trigonal Cs3Eu2F9(0001) surface [P-3m1]; r²SCAN+rVV10; ionisation energy 5.77 eV
Mn2Fe3Al3 [Immm]; DFT (r2SCAN); largest site-resolved magnetic moment 3.37 Bohr magnetons; saturation magnetisation μ_0M_s 0.00 T; modulus of the electron spin polarization P(EF) 0.00 %
rhombohedral CoTcO3 [R-3]; DFT (r2SCAN); largest site-resolved magnetic moment 2.40 Bohr magnetons; saturation magnetisation μ_0M_s 0.00 T; energy of the lowest non-ferromagnetic order relative to the ferromagnetic state -194 meV per magnetic atom
tetragonal Cr2Nb8O7(100) surface [I4/mmm], spin polarization neglected; DFT (r2SCAN); workfunction 3.56 eV
monoclinic CaMnZnP2 [P21/m]; DFT (r2SCAN); shear modulus of elasticity 49 GPa; E 119 GPa
cubic Ti2FePd [Fm-3m]; DFT (r2SCAN); shear modulus of elasticity 49 GPa; E 132 GPa
monoclinic ordered Th5Hf2.5Ti0.5O16 [P2]; hybrid DFT (HSE06); calculated minimum vertical gap between the valence and conduction bands 5.27 eV
hexagonal MnRhP [P-62m]; DFT (r2SCAN); calculated density 7.76 g cm⁻³; formation energy ΔEcp relative to the most competing phases 7 meV atom⁻¹; E_coh 4.76 eV per atom; density of states at the Fermi level 0.28 per eV per atom
trigonal Hf6MnCo9Si2 [P-3m1]; DFT (r2SCAN); calculated density 11.62 g cm⁻³; E_coh 5.61 eV per atom; density of states at the Fermi level 0.58 per eV per atom
hexagonal CdO [P63/mmc]; DFT (r2SCAN); formation energy from the elements -1.21 eV per atom; vs measured: CdO (monteponite, Fm-3m): formation enthalpy = -61.7 kcal/mol (298 K)
hexagonal SrHf2CoP4 [P-6m2]; DFT (r2SCAN); V/N 18.7 A^3/atom
orthorhombic MoTcP2 [Pmm2]; DFT (r2SCAN); V/N 14.2 A^3/atom
orthorhombic BaCoPtO4 [Pmmn]; r²SCAN+U; net spin moment 0.00 μ_B/atom
orthorhombic BiNi2AlO6 [Pna21]; r²SCAN+U+rVV10; V/N 11.0 A^3/atom
rhombohedral Li2TlBi [R-3m]; r²SCAN+rVV10; calculated density 7.84 g cm⁻³; formation energy ΔEcp relative to the most competing phases 43 meV atom⁻¹; E_coh 2.42 eV per atom; density of states at the Fermi level 0.03 per eV per atom
cubic RbFe3O5 [Fm-3]; r²SCAN+U; V/N 16.6 A^3/atom
LiMnAs [F-43m]; hybrid DFT (HSE06); calculated bandgap energy 1.67 eV
L10 FeNi [P4/mmm]; DFT (r2SCAN); magnetization μ_0M (r2SCAN) 1.84 T
tetragonal CrNb12O10 [P4/mmm]; DFT (r2SCAN); formation energy from the elements -1.88 eV per atom
tetragonal Cu4MgO3 [P-42c]; DFT (r2SCAN); calculated bandgap energy 0.54 eV
monoclinic SrTi3Au5 [P21/m]; DFT (r2SCAN); largest site-resolved magnetic moment 1.16 Bohr magnetons; saturation magnetisation μ_0M_s 0.00 T; modulus of the electron spin polarization P(EF) 0.00 %; energy of the lowest non-ferromagnetic order relative to the ferromagnetic state -9 meV per magnetic atom
tetragonal Pd8Si(110) surface [I4/mmm]; DFT (r2SCAN); E_surf 1.45 J/m²
orthorhombic ordered Cs0.75Li0.25Ge(001) surface [Pnma]; DFT (r2SCAN); ionisation energy 1.81 eV
cubic FeNbTe [F-43m], double counting: fixed, bands: pbesol, kelvin: 600; PBEsol+DMFT at 600 K with a fixed double counting, paramagnetic; PM-state E_gap (DMFT) 0.0 eV; DFT+DMFT mass enhancement factor 1.25; DMFT Sommerfeld coefficient Cel/T per formula unit 17.6 mJ/(mol K²); largest long-lived local moment along one axis in paramagnetic DMFT 0.28 Bohr magnetons; largest single-axis instantaneous local moment from dynamical mean-field theory 1.74 Bohr magnetons